According to RPBE, Al substituting for Sc at the Σ3 (112)[1-10] symmetric tilt grain boundary in L12 Al3Sc (solute coverage of 0.61 nm⁻²) (remark: not checked against measurements) has a segregation energy from the same sort of site in bulk Al3Sc (negative if bound) (most stable site) of -1.47 eV.